First-principles data

trigonal C1 Mo1 N1 Nb1 [P3m1, No. 156], [11̄00] axis strained by +3%, remaining dimensions unchanged
functional: GGA-PBEsol
⟨dNN⟩: 2.205 Å
shortest Nb–neighbor distance in the first coordination shell: 2.227 Å
longest center-to-vertex distance in the Nb coordination polyhedron: 2.267 Å

monoclinic Hf1 O8 Si1 Ti1 Zr1 [P2, No. 3], (100)-plane biaxial strain: +2%
functional: r²SCAN
mean atomic volume: 12.1 Å^3/atom

L12 Pt₃In, (111)-plane biaxial strain: -0.8%
functional: GGA-PBE
density of states at the Fermi energy: 0.845 states/eV per atom
average Fermi velocity: 3.753 10⁵ m/s
energy relative to the unstrained structure: 2.292 meV atom⁻¹
mean biaxial stress (tension positive): -2.832 GPa

HfZrS4, sheet, -3% biaxial strain in its plane
functional: PBE0@PBE
calculated minimum vertical band gap: 2.478 eV

α-cristobalite GeO2 [P41212], -1.2% biaxial strain in the (001) plane
functional: DFT-LDA
remark: without LO-TO splitting
highest Γ-point phonon frequency: 916 cm-1
experimental value: unstrained GeO2 (rutile, P42/mnm): highest zone-centre phonon = 870 cm⁻¹ (single crystal, B2g, Raman)

monoclinic Ga1 Nb1 Te4 [P2/m, No. 10]
functional: MACE-MPA-0 (machine-learned potential)
remark: doubtful: it includes the strain energy of another functional's geometry
formation energy: -0.24 eV per atom

rhombohedral As1 In4 P2 Sb1 [R3m, No. 160]
functional: PW91
calculated band gap: 0.00 eV

monoclinic Ge1 N4 Si2 [P2₁/m, No. 11]
functional: HSE06@PBE
calculated band gap: 5.22 eV

FePS3 [C2/m], -1.2% biaxial strain in the (001) plane
functional: r²SCAN
remark: not the ground state
net magnetization: 0.00 Bohr magnetons per atom

FeNiB2 [Pmn21], +2.4% biaxial strain in the (001) plane
functional: GGA-PBE
mean atomic volume: 8.1 Å^3/atom

tetragonal Ca1 O4 Sn2 Zn1 [P4mm, No. 99], under 2 GPa pressure
functional: r²SCAN+D3(BJ)
calculated minimum vertical band gap: 1.996 eV

rhombohedral Al2 C1 S1 [R3m, No. 160], under uniaxial strain of -1% in the [112̄0] direction
functional: GGA-PBE
remark: without LO-TO splitting
highest Γ-point phonon frequency: 719 cm-1

tetragonal P1 Ta1 [I4₁md, No. 109], under uniaxial strain of -2.4% in the [100] direction
functional: rSCAN
mean atomic volume: 15.6 Å^3/atom

rhombohedral As1 In2 P1 [R3m, No. 160]
functional: DFT-LDA
remark: doubtful
c44: 26.39 GPa
Poisson's ratio (Voigt–Reuss–Hill average): 0.302
empirical-model Hv: 4.391 GPa
aggregate compressional wave velocity VP: 4.375 km s⁻¹
isotropic aggregate VS: 2.331 km s⁻¹
Debye temperature derived from elastic moduli: 261.6 K

monoclinic Si4 Ti3 Zr1 [Pm, No. 6], (100)-plane biaxial strain: -2.4%
functional: PET-MAD-S 1.6 (machine-learned potential)
mean atomic volume: 15.0 Å^3/atom

ScInN2 [R-3m]
functional: MACE-MPA-0 (machine-learned potential)
polycrystalline shear modulus in the Voigt-Reuss-Hill approximation: 93.85 GPa
modulus of elasticity (Hill average): 235.1 GPa
c11: 338.1 GPa
c12: 111.2 GPa
c13: 72.11 GPa
c33: 257.1 GPa